Ir2Mo5Ti (P-4m2, no. 115); MACE-MPA-0 (machine-learned potential); bulk modulus 237 GPa
Be2Cd3SeS4 (Cm); PBEsol; bulk modulus 69 GPa
NbTa2N3 (Amm2, no. 38); SevenNet-0 (machine-learned potential); bulk modulus 331 GPa
Ta2CrMn2V (C2/m); PBEsol; bulk modulus 246 GPa
CaMgSn (Pnma); PET-OMAD-S (machine-learned potential); bulk modulus 40 GPa
In2Ni (Fm-3m, no. 225); LDA; bulk modulus 103 GPa
Rh3Zr2Y (P4/mmm, no. 123); PET-OMAD-S (machine-learned potential); bulk modulus 135 GPa
Sn3Ge3Se2Te4 (Cm, no. 8); rVV10; bulk modulus 33 GPa